Formula & Symmetry & Case & Theory & Remark & Result \\
\hline
c-Si & - & Sn-H pair (Sn_Si–H_i), charge -1, C3v symmetry, local vibrational mode: the 2nd highest of 2, a bend or wag of H across its bond to Si, 2-fold degenerate & HSE06 at r²SCAN's lattice & - & harmonic vibrational frequency (64-site supercell, single k-point) 829 1/cm \\
4H-SiC & P63mc & F on C's site next to interstitial O, 4H polytype, charge +1, Cs symmetry, local vibrational mode: the only one, an asymmetric Si-O-Si stretch & DFT-r2SCAN & - & harmonic frequency 1039 1/cm; harmonic LVM frequency with the defect's ¹⁶O replaced by ¹⁸O 998 1/cm \\
alpha-quartz SiO2 & - & C-Hf pair (C_Si–Hf_Si), charge 0, C1 symmetry, local vibrational mode: the highest of 5, in a phonon gap & DFT-r2SCAN & its lab check passed, but had no case like this; the structure may be metastable in r2SCAN & harmonic frequency 1033 1/cm; vibrational frequency in the harmonic approximation with the defect's C labelled as ¹³C rather than ¹²C 1018 1/cm \\
beta-Si3N4 & P6_3/m & Ti-H pair (Ti_Si–H_i), charge +1, C1 symmetry, local vibrational mode: the highest of 4, mainly a stretch of N-H & PBEsol at r²SCAN's lattice & rough, as the stretch pulls hard on its neighbours & harmonic frequency 2236 1/cm \\
Ge(100)-(2×1), with one H on each dimer atom & - & band of the skeletal bend at N bonded to two C and Ge (mixed with the Ge-N stretch of N bonded to two C and Ge; skeletal bend at Ge bonded to three Ge and N; one mode per cell) at the reacting site after the step Ge-H* + SiMe3(NMe2) → Ge-NMe2* + SiHMe3, 1.3 nm² cell & rev-vdW-DF2 & the product may have lower forms & harmonic vibrational frequency 337 1/cm \\
hydroxylated m-HfO2(001) (7.6 μ-OH per nm²) & - & band of the O-H stretch of OH bonded to two Hf (4 modes per cell) at the reacting site before the step O-H* + HfCl4 → O-HfCl3* + HCl, cell covering 1.1 square nanometres & rev-vdW-DF2 & such values missed their lab check in r2SCAN+rVV10 & intensity-weighted band center in the harmonic approximation 3699 1/cm \\
monoclinic ZrO2 & - & Sr-H pair (Sr_Zr–H_i), charge -1, C1 symmetry, local vibrational mode: the 2nd highest of 2, a bend or wag of H across its bond to O & HSE06 at r²SCAN's lattice & the structure may be metastable in r2SCAN & harmonic frequency 1096 1/cm \\
hydroxylated α-Al2O3(0001) (5.1 terminal OH/nm², 5.1 bridging OH/nm²) & - & band of the antisymmetric Al-O stretch of OH bonded to three Al (mixed with the skeletal bend at OH bonded to three Al; bend of OH bonded to Al; 7 modes per cell), cell covering 1.4 square nanometres & DFT-PBEsol & such values missed their lab check in r2SCAN+rVV10 & intensity-weighted band center in the harmonic approximation 614 1/cm \\